Simulation summary

BaHf3O6 (#123) was studied in DFT-PBEsol, where its computed energy gap equals 0.00 eV. Within DFT-PBEsol, NiZn5O6 (P3m1) (+2% biaxial strain in the (0001) plane, other dimensions held) is found to have a magnetization M of 0.17 Bohr magnetons per atom. Measurements on ZnF2 (P42/mnm) find a refractive index of 1.497 (rutile, single crystal). rutile zinc fluoride (#136) was studied in DFT-PBE, where its lowest optical-branch frequency at the BZ center (negative for an imaginary mode) equals 68.37 cm⁻¹, its average ε∞ equals 2.540, its long-wavelength index of refraction (isotropic average) equals 1.594 and its birefringence (ne − no) equals 0.034. CaMg (#166) (R-3m-ordered) was studied in MACE-MPA-0 (machine-learned potential), where its V/N equals 32.7 Å^3/atom. GaB5N3P3 (#38) was studied in r2SCAN+D3(BJ), where its hole conductivity effective mass (directional harmonic mean) equals 0.223 m_e. Within DFT-PBEsol, Hf2W2CN3 (#187) is found to have a crystallographic density Dx of 14.86 g cm⁻³, an average nearest-neighbour interatomic distance of 2.220 Å, an a of 2.957 Å, a lattice constant c of 11.50 Å and a mean bond length between the W site and its 6 nearest neighbours of 2.206 Å. Within PBE+U, VCrO2F2 (#15) is found to have a magnetization M of 0.83 Bohr magnetons per atom. Y2Sc2InN5 (R3m) (-3% biaxial strain in the (11-20) plane) was studied in DFT-PBE (remark: doubtful), where its effective mass of electrons equals 0.34 m_e.